Simulation summary

Compound  Space group  Case  Theory  γ_surf [J/m²]
ordered Sb₂Se₁.₅Te₁.₅(110) surface  No. 2  14.0 Å film  PBEsol  0.3